First-principles data

We ran r2SCAN meta-GGA on Ga2TeS [P4/mmm] (at 3 GPa) and found that its cell parameter a is 3.890 Å, its c-axis length is 5.510 Å, its ρ is 5.957 g/cc, its mean nearest-neighbour (NN) spacing is 2.751 Å, its distance from sulfur to the closest atom in its first coordination shell is 2.751 Å and its largest S–ligand distance in the first coordination shell is 2.755 Å.

When SnGe2SeTe2 [Immm, no. 71] is calculated with r2SCAN meta-GGA, the cell parameter a is 4.235 Å, the lattice parameter b is 5.979 Å, the c-axis length is 12.71 Å, the ρ is 6.171 g/cc and the mean nearest-neighbour (NN) spacing is 2.938 Å.

When YbCo2O4 [P2/m, no. 10] is calculated with r2SCAN meta-GGA (remark: doubtful: the cells may differ in a second way, such as a distortion that only some of them made, so their differences needn't come from the stated change), the cell parameter a is 5.952 Å and the lattice parameter b is 3.325 Å.

In the lab, Mg2Si (Fm-3m) shows a = 6.39 Å (fluorite, X-ray powder diffraction) and a density of 1.94 g/cm³ (fluorite, 293 K). When Mg2Si [Fm-3m] is calculated with r2SCAN meta-GGA, the cell parameter a is 6.328 Å, the ρ is 2.011 g/cc and the mean nearest-neighbour (NN) spacing is 2.740 Å.

When unstrained Al4SiO8 (2:1 mullite, Pbam) is measured, the density is 3.125 g/cm³ (298 K, X-ray diffraction). We ran HSE06 hybrid DFT on Al4SiO8 [C2/m, no. 12] (biaxially strained by -3.6% in the (001) plane) and found that its cell parameter a is 11.35 Å, its lattice parameter b is 2.748 Å, its c-axis length is 9.107 Å, its ρ is 3.736 g/cc, its mean nearest-neighbour (NN) spacing is 1.754 Å and its distance from silicon to the closest atom in its first coordination shell is 1.737 Å.

When W7Co6 [R-3m, no. 166] (biaxially strained by -1.2% in the (10-10) plane) is calculated with r2SCAN meta-GGA, the cell parameter a is 4.797 Å, the c-axis length is 25.43 Å, the ρ is 16.32 g/cc, the mean nearest-neighbour (NN) spacing is 2.452 Å, the distance from cobalt to the closest atom in its first coordination shell is 2.310 Å and the largest Co–ligand distance in the first coordination shell is 2.923 Å.

We ran r2SCAN meta-GGA on Ti7Bi [I4/mmm, no. 139] and found that its cell parameter a is 4.076 Å, its c-axis length is 17.48 Å, its ρ is 6.221 g/cc, its mean nearest-neighbour (NN) spacing is 2.868 Å, its distance from bismuth to the closest atom in its first coordination shell is 2.882 Å and its largest Bi–ligand distance in the first coordination shell is 3.088 Å.

In the lab, Pt7Cu (Fm-3m) shows a = 7.789 Å (kitagohaite, Ca7Ge type, powder XRD) and a density of 19.958 g/cm³ (kitagohaite, Ca7Ge type, calculated from X-ray cell). When Pt7Cu [Fm-3m] is calculated with r2SCAN meta-GGA, the cell parameter a is 7.812 Å, the ρ is 19.91 g/cc, the mean nearest-neighbour (NN) spacing is 2.762 Å, the distance from copper to the closest atom in its first coordination shell is 2.762 Å and the largest Cu–ligand distance in the first coordination shell is 2.762 Å.